Simulation summary

With RPBE on rescaled r2SCAN geometries, we obtain for the Mg-N pair (Mg on Cu's site and interstitial N) in Cu (space group Fm$\bar{3}$m, cubic) (108-site supercell, 2.00 Å apart, sharing 4 host neighbours, N beside 5 Cu) (remark: not checked against measurements) a binding energy of the complex (positive if association is favoured) of 0.367 eV.
Calculations on the Ti-C pair (Ti on Ru's site and interstitial C) in Ru (space group P6$_{3}$/mmc, hexagonal) (96-site supercell) with r2SCAN meta-GGA (remark: not checked against measurements) yield a binding energy E$_{b}$ in the most energetically favorable arrangement identified (positive values indicate attraction) of 0.497 eV.
Calculations on one Bi adatom on unsupported graphene with a double vacancy whose 4 dangling bonds are each capped by one H with RPBE on r2SCAN+rVV10 geometries (remark: the same calculation in r2SCAN+rVV10 missed its lab check) yield a binding energy at the most stable site, relative to the free atom (positive = bound) of -0.33 eV, an energy at the penetration transition state, referenced to the free atom of 4.01 eV, an energy change from an adatom on the pristine sheet to the most stable site of 0.21 eV and an energy change from an adatom on the pristine sheet to the transition state for crossing the sheet of 3.89 eV.
With RPBE on rev-vdW-DF2 geometries, we obtain for single Co atom on freestanding pristine monolayer 1H-TaS$_{2}$ (remark: the same calculation in r2SCAN+rVV10 missed its lab check) a binding energy at the most stable site, relative to the free atom (positive = bound) of 3.48 eV and an energy at the penetration transition state, referenced to the free atom of -1.11 eV.
Calculations on single Sn atom on freestanding 1T-PtSe$_{2}$ monolayer with two Se vacancies at nearest sites on opposite faces with RPBE on r2SCAN+rVV10 geometries (remark: the same calculation in r2SCAN+rVV10 missed its lab check; may not be converged) yield a binding energy at the most stable site, relative to the free atom (positive = bound) of 3.33 eV, an energy at the penetration transition state, referenced to the free atom of -1.89 eV, an energy change from an adatom on the pristine sheet to the most stable site of -2.26 eV and an energy change from an adatom on the pristine sheet to the transition state for crossing the sheet of -0.82 eV.
Calculations on one Nb atom on free-standing graphene with a Stone-Wales defect with HSE06+rVV10 on r2SCAN+rVV10 geometries (remark: the same calculation in r2SCAN+rVV10 missed its lab check) yield a binding energy at the most stable site, relative to the free atom (positive = bound) of 3.01 eV, an energy at the penetration transition state, referenced to the free atom of 0.73 eV, an energy change from an adatom on the pristine sheet to the most stable site of -1.81 eV and an energy change from an adatom on the pristine sheet to the transition state for crossing the sheet of 1.93 eV.
Calculations on the Cu-Cu pair (Cu on Al's site) in Al (space group Fm$\bar{3}$m, cubic) (108-site supercell, 4.01 Å apart, on lattice sites 3.99 Å apart, sharing 4 host neighbours) with PBEsol on rescaled r2SCAN geometries (remark: the same calculation in r2SCAN missed its lab check on indium's pairs in Cu and Ag; takes r2SCAN's k-mesh correction, which is too large for this functional; may not be converged with the k-mesh) yield a binding energy of the complex (positive if association is favoured) of 0.033 eV.
Calculations on free-standing h-BN monolayer with one B vacancy and one Pd adatom, at 2% biaxial tensile strain with rev-vdW-DF2 on r2SCAN+rVV10 geometries (remark: the same calculation in r2SCAN+rVV10 missed its lab check) yield a binding energy at the most stable site, relative to the free atom (positive = bound) of 5.87 eV, an energy at the penetration transition state, referenced to the free atom of -4.54 eV, an energy change from an adatom on the pristine sheet to the most stable site of -4.67 eV and an energy change from an adatom on the pristine sheet to the transition state for crossing the sheet of -3.34 eV.
With RPBE on r2SCAN+rVV10 geometries, we obtain for single Co adatom on suspended graphene with a 555-777 divacancy (3 pentagons, 3 heptagons) (remark: the same calculation in r2SCAN+rVV10 missed its lab check) a binding energy at the most stable site, relative to the free atom (positive = bound) of 1.55 eV, an energy at the penetration transition state, referenced to the free atom of 0.71 eV, an energy change from an adatom on the pristine sheet to the most stable site of -1.42 eV and an energy change from an adatom on the pristine sheet to the transition state for crossing the sheet of 0.85 eV.
With RPBE on r2SCAN+rVV10 geometries, we obtain for single Sb atom on free-standing monolayer 1H-MoS$_{2}$ with one S of the top layer substituted by O (remark: the same calculation in r2SCAN+rVV10 missed its lab check) a binding energy at the most stable site, relative to the free atom (positive = bound) of -0.11 eV, an energy at the penetration transition state, referenced to the free atom of 6.67 eV, an energy change from an adatom on the pristine sheet to the most stable site of -0.09 eV and an energy change from an adatom on the pristine sheet to the transition state for crossing the sheet of 6.47 eV.
Calculations on a lone Pd atom on free-standing graphene with a N–O alternately co-doped double vacancy (4 rim atoms substituted) with rev-vdW-DF2 on r2SCAN+rVV10 geometries (remark: the same calculation in r2SCAN+rVV10 missed its lab check) yield a binding energy at the most stable site, relative to the free atom (positive = bound) of 1.61 eV and an energy change from an adatom on the pristine sheet to the most stable site of -0.31 eV.
With r2SCAN+rVV10, we obtain for Mn (single atom) / free-standing pristine 1L InSe (remark: this method missed its lab check) a binding energy at the most stable site, relative to the free atom (positive = bound) of 1.32 eV and a ΔE at the most stable site vs. bulk Mn of 2.14 eV.
With HSE06+rVV10 on r2SCAN+rVV10 geometries, we obtain for one Mo atom on free-standing monolayer 1T-PtSe2 with one Pt vacancy (remark: the same calculation in r2SCAN+rVV10 missed its lab check; a much deeper state that heals the lattice may be missing; a lower state that displaces an atom of the sheet isn't counted) a binding energy at the most stable site, relative to the free atom (positive = bound) of 6.20 eV and an energy change from an adatom on the pristine sheet to the most stable site of -4.63 eV.
With RPBE on r2SCAN+rVV10 geometries, we obtain for Ir adatom on a free-standing 1H-WS$_{2}$ monolayer with two neighbouring V_S2 column vacancies, top and bottom S missing in each (remark: the same calculation in r2SCAN+rVV10 missed its lab check) a binding energy at the most stable site, relative to the free atom (positive = bound) of 4.72 eV, an energy at the penetration transition state, referenced to the free atom of -3.08 eV, an energy change from an adatom on the pristine sheet to the most stable site of -2.66 eV and an energy change from an adatom on the pristine sheet to the transition state for crossing the sheet of -1.02 eV.
Calculations on one Li adatom on free-standing monolayer 1H-MoS$_{2}$ carrying a columnar O double substitution of S with RPBE on r2SCAN+rVV10 geometries (remark: the same calculation in r2SCAN+rVV10 missed its lab check) yield a binding energy at the most stable site, relative to the free atom (positive = bound) of 1.82 eV, an energy at the penetration transition state, referenced to the free atom of 3.58 eV, an energy change from an adatom on the pristine sheet to the most stable site of -0.41 eV and an energy change from an adatom on the pristine sheet to the transition state for crossing the sheet of 4.99 eV.
Calculations on isolated Mn atom on a suspended pristine 1T-PtSe$_{2}$ monolayer with rev-vdW-DF2 on r2SCAN+rVV10 geometries (remark: the same calculation in r2SCAN+rVV10 missed its lab check; may not be converged) yield a binding energy at the most stable site, relative to the free atom (positive = bound) of 2.45 eV and an energy at the penetration transition state, referenced to the free atom of -1.19 eV.
With RPBE on rescaled r2SCAN geometries, we obtain for the Al-Al pair (Al on Rh's site) in Rh (space group Fm-3m) (108-site supercell, 2.82 Å apart, on lattice sites 2.69 Å apart, sharing 4 host neighbours) (remark: the same calculation in r2SCAN missed its lab check on indium's pairs in Cu and Ag) a binding energy of the complex (positive if association is favoured) of -0.171 eV.
With RPBE on r2SCAN+rVV10 geometries, we obtain for a lone lithium (Li) atom on free-standing pristine monolayer h-BN, lattice stretched 4% in both in-plane directions (remark: the same calculation in r2SCAN+rVV10 missed its lab check) a binding energy at the most stable site, relative to the free atom (positive = bound) of -0.05 eV and an energy at the penetration transition state, referenced to the free atom of 5.40 eV.
With r2SCAN+rVV10, we obtain for single Fe atom on freestanding monolayer 1H-WSe$_{2}$ with a V_W defect (remark: this method missed its lab check) a binding energy at the most stable site, relative to the free atom (positive = bound) of 7.77 eV, a ΔE at the most stable site vs. bulk Fe of -2.88 eV and an energy change from an adatom on the pristine sheet to the most stable site of -6.48 eV.